Computed values

Crystal  Space group  Case  Method  Remark  Result
Hf₈C₂N₃  C2/m  neutral hafnium vacancy (next to 2 C and 2 N), pure-element reservoirs, 26-atom supercell  r²SCAN  -  ΔEf 4.76 eV
MnCo₂Al  P4/mmm  silicon replacing aluminum, 1/8 substitution  SevenNet-l3i5 (machine-learned potential)  -  substitutional energy -0.15 eV
β-Ga₂Se₃  Cc  copper replacing gallium (site 2 of 2), 1/12 substitution  PBEsol+DMFT  -  maximum long-time d-shell magnetic moment in the paramagnetic phase 0.006 Bohr magnetons; largest instantaneous d-shell magnetic moment 0.235 Bohr magnetons
AgRa₂ReO₆  Fm3̄m  -  OFR2  -  V/N 15.3 Å³/atom
MnAl₃  -  (100) thin film, thickness ≈ 9 Å, In substituted for the outermost Al  HISS  -  magnetic moment 0.73 Bohr magnetons per atom
V₄Co₃Os  Im3̄m  -  r²SCAN  -  heat of formation -0.23 eV per atom
BaIrO5  P-1  (010) surface, 11.6 Å film  MS-PBEl  -  electronic DOS in a window of about ±0.2 eV centered on the Fermi energy 0.636 states/eV per atom
La₂Pt₂Ge₃  P2₁/m  -  r²SCAN+SOC  -  electronic DOS in a window of about ±0.4 eV centered on the Fermi energy 0.388 states/eV per atom
Cs₃Rb₂CuBiSb  R3m  -  PET-OMat-S (machine-learned potential)  -  Hill shear modulus 6.03 GPa; Young's modulus E in the Hill approximation 15.55 GPa; largest normal-mode wavenumber at the simulation cell's Brillouin-zone center 197.9 1/cm; ΔE_mix vs. R3̄m Cs₃Rb₂CuSb₂ and R3̄m Cs₃Rb₂CuBi₂ 0.497 meV per atom; Hill-averaged Poisson ratio 0.289; polycrystalline longitudinal elastic wave velocity vl 2.133 km s⁻¹
Al₂₄GeP₁₅As₄Sb₄  Cm  -  GGA-PBEsol  -  calculated maximum gap around the Fermi energy 0.477 eV; calculated ε(lowest unoccupied) − ε(highest occupied) 0.000 eV
(112̄0) Al₃B₂As₅ surface  R3m  7.5 Å thick film  LDA  doubtful: it includes the strain energy of another functional's geometry  surface energy γ 0.72 J/m^2
Ru₂NiCu  P2/m  iron replacing nickel, 1/8 substitution  GGA-PBEsol  -  lattice parameter a 4.465 Å; lattice parameter b 2.598 Å; c 4.515 Å; avg. dopant–NN distance (12 neighbors) 2.595 Å; relative variation of the volume per atom 0.218 %
IrI₃  C2/m  -  rVV10  -  hole effective mass (harmonic mean over directions) 1.349 m0
Ir₄Ga₃Al  P4/mmm  neutral interstitial hydrogen, 32-atom supercell  GGA-PBEsol  -  electronic DOS in a window of about ±0.4 eV centered on the Fermi energy 0.295 states/eV per atom
Mo₆IrCu  Pm3̄  neutral molybdenum on the iridium site, pure-element reservoirs, 32-atom supercell  optB86b-vdW  doubtful: it includes the strain energy of another functional's geometry  ΔEf 0.93 eV
Au₇AgIn₂Sb₂  I4/mmm  -  r²SCAN  -  electronic DOS in a window of about ±0.4 eV centered on the Fermi energy 0.387 states/eV per atom
ZrTe  -  neutral zirconium vacancy in a sheet, 36-atom supercell  r²SCAN  doubtful  electron work function 3.85 eV
φ-Mn₃Al₁₀  -  arsenic replacing aluminum (12-fold site), 1/20 substitution  rVV10  -  electronic DOS in a window of about ±0.4 eV centered on the Fermi energy 0.600 states/eV per atom; total spin magnetic moment of the cell 0.005 Bohr magnetons; maximum spin magnetic moment on a single atom 0.001 Bohr magnetons
(010) ZnBi₂F₈ surface  C2/m  11.0 Å thick film  HSE  doubtful: the cell may not be fully relaxed  calculated VBM–CBM gap 5.74 eV
CsH5P2O8  P-1  neutral O vacancy (site 8 of 8), 32-atom cell  r²SCAN50  -  calculated maximum gap around the Fermi energy 10.97 eV; calculated ε(lowest unoccupied) − ε(highest occupied) 10.97 eV
Sn₃S₄Se₂  C2/m  -  rev-vdW-DF2  -  hole effective mass (harmonic mean over directions) 1.549 m0
Zr₃Nb₂MoN₆  P3m1  tantalum replacing niobium (site 2 of 2), 1/8 substitution  optPBE-vdW  doubtful: it includes the strain energy of another functional's geometry  substitutional energy 0.13 eV
(110) La₃GaO surface  P4/mmm  5.3 Å thick film  r²SCAN  -  mean nearest-neighbour distance 2.601 Å; geometric slab thickness excluding atomic radii 2.865 Å; minimum interatomic distance 2.404 Å
(100) anti-Ruddlesden-Popper Na₄OI₂ surface  -  4.6 Å thick film  HISS  -  ionization potential 5.74 eV
Sc₂Bi₃SbTe₉  P1  neutral tellurium vacancy (site 4 of 9), pure-element reservoirs, 30-atom supercell  r²SCAN+D3(BJ)-ATM  -  ΔEf 1.69 eV
(100) In₄SnTe₅ surface  I4/mmm  4.4 Å thick film  HSE  -  conduction band minimum below the vacuum level 4.15 eV
TiAu₂  I4/mmm  zirconium replacing gold, 1/18 substitution  GGA-PBEsol  -  electronic DOS in a window of about ±0.4 eV centered on the Fermi energy 0.776 states/eV per atom; spin polarization near the Fermi level 8.70 %; total spin magnetic moment of the cell 1.787 Bohr magnetons; maximum spin magnetic moment on a single atom 0.626 Bohr magnetons
GdPdTl  P-62m  (10-10) surface, 13.3 Å film  HSE  -  electronic DOS in a window of about ±0.2 eV centered on the Fermi energy 0.497 states/eV per atom; spin polarization near the Fermi level -4.20 %; maximum spin magnetic moment on a single atom 7.198 Bohr magnetons
BaAg₄Zn  P6̄m2  -  optPBE-vdW  -  V/N 23.1 Å³/atom
(101) HfPd₄Zn₅ surface  P4/mmm  6.0 Å thick film  r²SCAN+SOC  -  electron work function 4.28 eV
HfTi₃Ge₂Si₆  C2  arsenic replacing germanium (10-fold site), 1/6 substitution  HSE  -  electronic DOS in a window of about ±0.4 eV centered on the Fermi energy 0.260 states/eV per atom
Rb₂GeClBr₃  Immm  neutral bromine vacancy (6-fold site), 35-atom supercell  r²SCAN  -  total spin magnetic moment of the cell 0.999 Bohr magnetons; maximum spin magnetic moment on a single atom 0.143 Bohr magnetons